crystal; space group; case; functional; remark; theoretical E_gap [eV]
AuCu2In; P4/mmm; -; r2SCAN meta-GGA; -; 0.00
InAl3P3Bi; P3m1; at 1.5 GPa; r2SCAN+D3(BJ); doubtful: the gap is so narrow that the bands may be crossed or inverted; 0.06